Simulation summary

hexagonal La2O3 (P-3m1), Zr on La's site next to interstitial H, charge +2, C1 symmetry / HSE06 at r2SCAN's lattice (remark: the structure may be metastable in r2SCAN; further local modes may be missing) / d(H–O) at the defect 0.984 Å / H···A distance (A = nearest acceptor faced by the defect H, here O) 1.673 Å
cubic yttrium(III) oxide (Ia$\bar{3}$, cubic), Si at the Y position next to a H interstitial, charge state +2, C1 symmetry / PBEsol at r2SCAN's lattice / d(H–O) at the defect 1.011 Å / H···A distance (A = nearest acceptor faced by the defect H, here O) 1.686 Å / average distance between the defect Si atom and 4 neighboring O atoms 1.698 Å